| formula | space group | method | enthalpy of formation [eV atom⁻¹] |
|---|---|---|---|
| MgFeTi4O10 | Amm2 | r2SCAN+U | -3.1 |